Calculated properties

Within rev-vdW-DF2, carbon atom replacing tin in a free-standing 1T-SnS2 monolayer (remark: a lower bound, as the guest's own compounds aren't counted; not checked against measurements) is found to have a zero-charge formation energy under tin-rich conditions, with carbon from graphite of 4.18 eV and a zero-charge formation energy under sulfur-rich conditions, with carbon from graphite of 3.07 eV.

Within r2SCAN meta-GGA, Mg on Si's site in beta-Si3N4 in P63/m (neutral, 2 unpaired electrons) (remark: the force constants are rough; sensitive to a small gap between the defect's levels) is found to have an on-site force constant of Mg along the softest direction of 13.2 eV/Å², a Mg self-force constant in the principal direction of intermediate stiffness of 16.9 eV/Å² and an on-site IFC of Mg (stiffest axis) of 21.2 eV/Å².

A Cl atom (in Cl5W; bonded to W) of reacted WCl6 (split into Cl5W (on Ir) and Cl (on Ir)) on clean (111) surface of iridium (adsorbed at a surface density of 0.98 × 10¹⁴ per cm²) was studied in r²SCAN+rVV10 (remark: other products may be lower), where its d(Cl–W) equals 2.33 Å and its vertical distance above the highest heavy atom of the adsorbate-free surface equals 4.5 Å.

the (31-43) twin-matrix interface in HCP osmium was studied in r²SCAN + Landauer transport (remark: this method missed its lab check), where its resistance-area product equals 0.929 fΩ m², its mean electron reflectivity equals 55.0 % and its area-normalized Landauer conductance equals 0.5920 ×10¹⁵ S/m².

An O atom (bonded to 4 In; 3.05 Å from the defect) at an O vacancy holding two H (charge 0; as two H on metals; the missing O was bonded to 3 In and 1 Zn; nearest metals In at 2.1 Å, In at 2.1 Å, In at 2.1 Å, In at 3.3 Å and In at 3.8 Å) in amorphous oxide with a metal composition of In:Ga:Zn = 4:1:1 was studied in LAK on r²SCAN geometries (remark: such values missed their lab check; a learned potential made the glass; includes a lasting rearrangement of the glass), where its ¹⁷O quadrupole coupling constant (C_Q) equals -1.36 MHz.

Within ωB97M-V//ωB97X-D3(BJ), the electron-induced loss of a singly charged fluorine cation from gas-phase BrF2 leaving neutral BrF and 2 free electrons (remark: not checked against measurements) is found to have a thermochemical threshold at 0 K of 18.70 eV.

Within r²SCAN+rVV10//rev-vdW-DF2, the reaction Co(CO)(NO)* → Co(NO)* + CO* on Co/Si-terminated CoSi2(110) (remark: this method puts whole depositions too far uphill) is found to have a reaction energy for separately adsorbed reactants and products of -0.67 eV.

GaN (wurtzite), Sc content 41.7% of cation sites ((0001) layer biaxially strained by +1%, one Ga28Sc20N48 quasirandom cell, no configurational averaging) was studied in r²SCAN+rVV10, where its mean atomic charge of Ga from Bader analysis equals 1.64 e, its mean atomic charge of Sc from Bader analysis equals 1.89 e and its mean atomic charge of N from Bader analysis equals -1.74 e.

gaseous YCl2(OH) was studied in PBE0-D3(BJ), where its coordination bond length Y-Cl, central atom to ligand equals 2.461 Å, its coordination bond length Y-O, central atom to ligand equals 1.974 Å, its intrinsic atomic orbital charge on the central Y equals 1.38 e and its QTAIM atomic charge q(Y) at the central atom equals 2.21 e.

gaseous GeMe3(SMe) (name: (methanethiolato)trimethylgermane) was studied in binary-encounter-Bethe (BEB) theory on Hartree-Fock orbitals with an ωB97M-V threshold (remark: not checked against measurements), where its electron-impact TICS at 10 eV equals 0.395 Å², its electron-impact TICS at 12 eV equals 1.20 Å², its electron-impact TICS at 15 eV equals 3.02 Å², its electron-impact TICS at 20 eV equals 7.45 Å², its electron-impact TICS at 30 eV equals 13.5 Å² and its electron-impact TICS at 50 eV equals 18.2 Å².

A Zn atom (bonded to 4 O; 2.56 Å from the defect) at interstitial H (charge +1; as a hydroxyl; nearest metals Zn at 2.4 Å, Zn at 2.6 Å, In at 2.6 Å, In at 2.8 Å and In at 3.0 Å) in non-crystalline In-Zn oxide of metal composition In:Zn = 1:1 was studied in HSE06 on r²SCAN geometries (remark: such values missed their lab check; a learned potential made the glass; the sign means little, as η is near 1), where its electric quadrupole interaction constant C_Q(⁶⁷Zn) equals -30.4 MHz.

Within CCSD(T)//PBE0-D3(BJ), the gas-phase reaction TeH(NCO) → Te + HNCO (remark: not checked against measurements; spin-orbit coupling is treated only roughly) is found to have a heat of reaction at 298 K (ΔH, negative if exothermic) of 46.9 kJ mol⁻¹.

Within ωB97M-V//r²SCAN+rVV10, HfCl4 adsorbed on a full inhibitor layer of iodoethane (bound by EtI → C2H5* + I*; 1.7 per nm²) on amorphous HfO2 film surface with an areal OH density of 6.7/nm² (simulation cell cross-section 1.19 nm²) (remark: not checked against measurements; includes a rearrangement of the surface; one patch of a glass that a learned potential made) is found to have an adsorption energy for molecular (undissociated) adsorption, negative if favorable of -1.90 eV.

The reaction [CH3O]* + Mo(PhEt)2 → [CH3O]Mo(PhEt)* + PhEt (Mo(PhEt)2 = bis(ethylbenzene)molybdenum) at a full inhibitor layer of trimethoxy(propyl)silane (bound by Si(nPr)(OMe)3 → SiC5H13O2* + CH3O*; 1.7 per nm²), less one molecule per cell, on clean (100)-oriented TiN surface (simulation cell cross-section 1.78 nm²) was studied in optB88-vdW//r²SCAN+rVV10 (remark: not checked against measurements; its electronic state is in doubt), where its reaction energy to the adsorbed products, relative to the separated reactants equals -1.65 eV and its overall reaction energy, separated reactants to separated products equals -0.81 eV.

An O atom (neighbours Ga at 1.82 Å (which has 4 O), In at 2.08 Å (5 O), In at 2.23 Å (6 O); 3.39 Å from the defect) at an O vacancy (charge 0; the missing O was bonded to 3 In and 1 Zn; nearest metals Zn at 1.7 Å, In at 1.8 Å, In at 2.2 Å, In at 2.6 Å and Zn at 3.5 Å) in amorphous In-Ga-Zn oxide (In:Ga:Zn = 2:1:1) was studied in r2SCAN meta-GGA (remark: such values missed their lab check; a learned potential made the glass), where its ¹⁷O quadrupole coupling constant (C_Q) equals 4.06 MHz and its asymmetry parameter η of the electric field gradient tensor equals 0.63.

the reaction MoOI* → MoO* + I* on Si-terminated Mo3Si(110) was studied in harmonic transition-state theory on rev-vdW-DF2 (remark: this method missed its lab check on barriers), where its base-10 logarithm of the forward reaction rate constant in s⁻¹ at 200 °C equals 6.1, its base-10 logarithm of the forward reaction rate constant in s⁻¹ at 300 °C equals 7.2, its base-10 logarithm of the forward reaction rate constant in s⁻¹ at 400 °C equals 8.0 and its log10(k_rev/s⁻¹) at 300 °C, per site at unit coverages equals 12.2.